Computed values

## MgCdSn2O6 (space group R3)
WC results
remark: doubtful: it includes the strain energy of another functional's geometry
CdSnO3–MgSnO3 mixing energy (R-3 endmembers as reference): 2.728 meV atom⁻¹